Computed values

With HSE06 on r2SCAN geometries, we obtain for interstitial H atom at the P-type core of a perfect 60-degree dislocation in indium monophosphide (InP) in F-43m, cubic (Burgers vector 1/2⟨110⟩, line along ⟨110⟩, glide plane (111), core structure: glide set, with a 5/7 ring and a single period, one defect per 16.7 Å of line) (remark: not checked against measurements) a ground-state charge of the core-segregated defect, Fermi level 63% of the gap above the valence band edge of 1 e, a lowest-formation-energy charge state in the bulk crystal, E_F − E_V = 63% of E_g of 1 e and a (+1/-1) transition level above the bulk valence band maximum for the defect in bulk material of 1.33 eV. With r2SCAN+rVV10 on r2SCAN geometries, we obtain for interstitial Au in amorphous SiO₂ (Fermi level in the centre of the gap) (remark: not checked against measurements; a learned potential made the glass) a thermodynamically stable charge state of 1 e.